Within GGA-PBE, Al2Cu2Co [Imm2] is found to have an E_form of -0.13 eV atom⁻¹. Within r²SCAN, GaAuSeTe [P4/mmm] (remark: doubtful: it includes the strain energy of another functional's geometry) is found to have an E_form of -0.04 eV atom⁻¹. Within GGA-PBEsol, Cd2Hg2SSeTe2 [Pmm2] (remark: doubtful: it includes the strain energy of another functional's geometry) is found to have an E_form of -0.32 eV atom⁻¹. Ti2ZnMgO6 [R3] was studied in MACE-MPA-0 (machine-learned potential), where its E_form equals -2.80 eV atom⁻¹. AlRuLa2O6 [I4/m] was studied in WC (remark: doubtful: it includes the strain energy of another functional's geometry), where its E_form equals -2.76 eV atom⁻¹. Within GGA-PBE, Ga8CrW [C2/m] is found to have an E_form of 0.09 eV atom⁻¹. Within DFT-LDA, VZrSiGe [Pmm2] is found to have an E_form of -0.46 eV atom⁻¹. MnCr2P3 [Pm] was studied in GGA-PBE, where its E_form equals -0.56 eV atom⁻¹.